Simulation summary

compound	case	functional	remark	difference in gas-referenced transition-state energy between the covered and clean surfaces (covered − clean) [eV]
formation of HCOO* and H* from HCOOH* on the Rh(211) slab with Cp preadsorbed at a surface density of 1.7 nm⁻²	supercell area of 1.78 nm²	rev-vdW-DF2	this method missed its lab check on clean surfaces' barriers; the search may have missed a lower arrangement of the layer; the clean surface's cell may differ in width	-0.08
the reaction HCOOH* + Br* → HCOO* + HBr* on Mo(321) precovered with 6.3 Br per nm²	1.11 nm² cell	RPBE//rev-vdW-DF2	the layer rearranges into a higher form than its reference, and a lower one may exist; it binds differently on the clean surface	2.73
the reaction H2* + Cl* → HCl* + H* on Ir(111) precovered with 7.8 Cl per nm²	1.03 nm² cell	rev-vdW-DF2	this method missed its lab check on clean surfaces' barriers; the layer rearranges into a higher form than its reference, and a lower one may exist; the search may have missed a lower arrangement of the layer; it binds differently on the clean surface; the clean surface's value is doubtful	0.88
H abstraction from HCOOH* forming COOH* and H* on Ru(101̄5) functionalized with 1.8 acac per nm²	1.69 nm² cell, acac: acetylacetonate	r2SCAN+rVV10//rev-vdW-DF2	the same calculation in rev-vdW-DF2 missed its lab check on clean surfaces' barriers; the clean surface was searched harder than the layer; the saddle is mainly another motion than the bond's breaking; the clean surface's value is doubtful; the clean surface's cell may differ in width	-0.25